gas-phase reaction Hf(OiPr)4 + H2O → Hf(OH)(OiPr)3 + iPrOH / ωB97M(2)//PBE0-D3(BJ) (remark: not checked against measurements) / heat of reaction at 298 K (ΔH, negative if exothermic): 14.0 kJ/mol
bare Ru(0001) slab, reaction RuO4 → RuO3* + O* at a full inhibitor layer of trimethoxy(propyl)silane (bound by Si(nPr)(OMe)3 → SiC6H15O3* + ½ H2; 1.9 per nm²), less one molecule per cell,, A = 1.57 nm² per cell / r2SCAN+rVV10 (remark: not checked against measurements) / reaction energy to the adsorbed products, relative to the separated reactants: -5.89 eV
HfO2 [Pca21, No. 29], Au interstitial defect / r2SCAN with HSE06 band edges (remark: a lower state may be missing; the carriers may be the host's own) / zero-phonon line for electron capture in charge state 0: 3.06 eV / relaxation energy for electron capture in charge state 0: 1.09 eV / mean phonon energy of the q → q − 1 electron-capture transition with q = 0: 59 meV / classical barrier for electron capture by multiphonon emission at a center of charge 0: 0.89 eV / free-to-bound emission linewidth at room temperature (electron capture in charge state 0): 0.66 eV
a-InGaZnO (In:Ga:Zn = 5:1:6), O atom (neighbours Zn at 1.87 Å (which has 3 O), In at 2.11 Å (6 O), In at 2.17 Å (6 O); 3.08 Å from the defect) at an O vacancy (charge +1; the missing O was bonded to 1 In, 1 Ga and 1 Zn; nearest metals Zn at 1.7 Å, Ga at 1.9 Å, In at 2.7 Å, Zn at 3.3 Å and Zn at 3.3 Å) / HSE06 on r2SCAN geometries (remark: a learned potential made the glass; it may ionize in a larger cell; this form is never the stable one in HSE06) / N_s↑ − N_s↓ in the atom's PAW sphere: 0.005 electrons / atomic p spin population (PAW sphere): 0.049 electrons